- InTaO3 in C2/m, (100) surface, 9.5 Å film: HSE06 hybrid DFT calculated energy gap 1.5 eV
- ordered In0.5Ga0.5Te in I4/mcm: HSE06 hybrid DFT calculated energy gap 0.0 eV
- TaCrGe, (10-10) film, approximately 12 Å thick, indexed in the ordered unit cell, with Nb on the outermost Ta sites: DFT (PBEsol) calculated energy gap 0.0 eV
- TiRhAs, (110) film, approximately 8 Å thick, indexed in the ordered unit cell, with Bi on the outermost As sites: DFT-LDA calculated energy gap 0.0 eV
- LiSr4Bi3O12 in Im-3m: HSE06 hybrid DFT calculated energy gap 2.2 eV
- CaAg2Ga in R-3m, (10-10) surface plane, 7.8 Å thick: HSE06 hybrid DFT calculated energy gap 0.0 eV
- Ra4Mg4Sb3PH4 in P3m1: HSE06 hybrid DFT calculated energy gap 2.3 eV
- Pb2CdS2Se in P1: HSE06 hybrid DFT calculated energy gap 1.5 eV
- NbSe2Cl2 in P-1, sheet, 2L: BEEF-vdW calculated energy gap 1.2 eV
- ScOBr in Pmmn: HSEsol calculated energy gap 4.7 eV
- In3P2As in Cc: HSE06 hybrid DFT calculated energy gap 1.1 eV
- CaNiSi2 in Cmcm: HSE06 hybrid DFT calculated energy gap 0.0 eV
- hexagonal ZnTiO3: DFT (PBEsol) calculated energy gap 3.1 eV; vs measured: band gap 3.1 eV
- Rh2PdSi2 in P4/mbm: HISS calculated energy gap 0.0 eV
- ordered Ta0.6Nb0.4C in Immm, (001) surface plane, 15.7 Å thick: HSE06 hybrid DFT calculated energy gap 0.0 eV
- CaCo2Sn2 in I4/mmm, (101) surface plane, 7.8 Å thick: WC calculated energy gap 0.0 eV